Simulation summary

Formula	Symmetry	Case	Theory	Binding energy of one added B atom [eV]	Volume that one added B atom takes up [Å³]	Change of the cell's net moment with one B atom added [μB]
Zr4CuN2	Cmcm	interstitial B	r²SCAN	-0.95	8.5	0.00